First-principles data

Q: What does HSE06 hybrid DFT give for a Se-on-Sb substitution (SeSb) (5-fold site) in stibnite (antimony(III) sulfide) (1 in 16) (remark: doubtful: it includes the strain energy of another functional's geometry)?
A: The substitution energy is 2.37 eV.